First-principles data

formula, system, functional, remark, Bader charge of the reacting Pt atom in the activated complex [e], Bader charge of the reacting O atom in the activated complex [e], Bader charge of the reacting F atom in the activated complex [e], Bader charge of the reacting H atom in the activated complex [e]
"Pt(111), with a quarter layer of O in fcc hollows (2×2)", "etch step HF(g) → F (on 1 Pt) + H (on 1 O) (HF splitting its H-F bond, starting over Pt and O), 1.07 nm² cell", r2SCAN+rVV10, its electronic state is in doubt, 0.10, -0.83, -0.71, 0.71